DFT results

Q: What does TPSS give for Na2PtO2 (space group Immm)?
A: The calculated band gap is 1.6 eV.

Task: estimate the HSE06 result for Pb3ZrHf2O9 (space group Cmmm).
Answer: calculated band gap 3.5 eV

Q: What does PBE give for MnFeTi4O8 (space group F-43m)?
A: The calculated band gap is 0.0 eV.

Q: What does r2SCAN+rVV10 give for LaGaSc2O6 (space group R3)?
A: The calculated band gap is 4.9 eV.

Q: What does HSE03 give for LaCu2InO4 (space group C2/m) (-1% biaxial strain in the (001) plane)?
A: The calculated band gap is 2.1 eV.

Q: What does LDA give for L10 NiFe (space group P4/mmm) (-2.4% biaxial strain parallel to (001))?
A: The calculated band gap is 0.0 eV.

Q: What does HSE06@PBE give for ordered W0.5Mo0.5O3 (space group P4cc) (-1.6% biaxial strain parallel to (001))?
A: The calculated band gap is 2.6 eV.

Q: What does revPBE give for TaCu (space group Pm-3m)?
A: The calculated band gap is 0.0 eV.

Q: What does LDA give for WZrS3Se (space group P3m1) (-1.2% biaxial strain in the (0001) plane)?
A: The calculated band gap is 0.0 eV.

Q: What does GLLB-SC give for InGaAl2N4 (space group Pm)?
A: The calculated band gap is 3.0 eV.

Task: estimate the GW (G0W0 from PBE) result for cubic rubidium cadmium fluoride (space group Pm-3m) (shear strain of +2.25% between the [001] and [110] directions).
Answer: calculated band gap 6.1 eV

Task: estimate the HSE06 result for Pb3Zr2Se7 (space group I4/mmm) (remark: doubtful: the step to a band edge, which was taken from another method's bands, may not hold here).
Answer: calculated band gap 0.5 eV

Task: estimate the LDA result for Hf2N2O (space group Cmc2_1) (fixed Ti2N2O cell).
Answer: calculated band gap 2.9 eV

Task: estimate the HSEsol result for Al3Ga2As3Sb2 (space group R3m).
Answer: calculated band gap 0.5 eV

Task: estimate the PBE+D3(BJ) result for InBSb2 (space group P3m1) (+1.6% biaxial strain parallel to (11-20)).
Answer: calculated band gap 0.0 eV

Q: What does r2SCAN give for In2GaP3 (space group Imm2) ([010] axis strained uniaxially by -1.6%)?
A: The calculated band gap is 1.4 eV.

Task: estimate the PBE result for TiNb2N3 (space group I4/mmm) (uniaxially strained by +2% along [110], zero transverse strain).
Answer: calculated band gap 0.0 eV

Task: estimate the HSE06@PBE result for MgZn2Se3 (space group P3m1).
Answer: calculated band gap 2.3 eV

Q: What does GW (G0W0 from PBEsol) give for NaCl-type barium selenide?
A: The calculated band gap is 3.2 eV.
As measured, it has a band gap of 3.42 eV (NaCl type, single crystal, 2 K, indirect, X conduction band to Gamma valence band).

Task: estimate the LDA result for Ge2Sc2Se5 (space group P-3m1) (fixed Ge2Ga2Se5 cell).
Answer: calculated band gap 0.7 eV

Task: estimate the HSE06 result for Y4PO4I (space group C2/m).
Answer: calculated band gap 0.9 eV

Task: estimate the SCAN result for PtSe (space group P6_3/mmc).
Answer: calculated band gap 0.0 eV

Q: What does PBE give for HfNbC2 (space group P-6m2) (on the lattice of TaNbC2)?
A: The calculated band gap is 0.0 eV.

Task: estimate the GLLB-SC result for zincblende zinc telluride ([001] axis strained uniaxially by -1.6%).
Answer: calculated band gap 1.7 eV
In the lab, unstrained ZnTe (zinc blende, F-43m) shows a band gap of 2.25 eV.

Q: What does PBE give for BaCdSe2 (space group R-3m) (external pressure of 6 GPa)?
A: The calculated band gap is 1.4 eV.

Q: What does HSE06@PBE give for GeZrO4 (space group P2_1/m) (uniaxially strained by +2% along [010], zero transverse strain)?
A: The calculated band gap is 5.5 eV.

Task: estimate the PBE0@PBE result for KZnLaH6 (space group P3m1).
Answer: calculated band gap 3.6 eV

Task: estimate the PBEsol result for ScInN2 (space group R-3m) (-0.8% biaxial strain in the (0001) plane).
Answer: calculated band gap 1.8 eV

Q: What does HSE06@PBE give for CsRbMg2Br6 (space group P-6m2) (fixed CsRbMg2Cl6 cell)?
A: The calculated band gap is 5.4 eV.

Task: estimate the r2SCAN result for W3MoSi8 (space group Cmmm) (+1% biaxial strain in the (100) plane).
Answer: calculated band gap 0.0 eV

Q: What does PBE give for Sr2SiCO6 (space group R32) (+3% biaxial strain in the (0001) plane, other dimensions held)?
A: The calculated band gap is 3.1 eV.

Q: What does HSE06 give for a two-dimensional structure of InSbSe2Te?
A: The calculated band gap is 0.0 eV.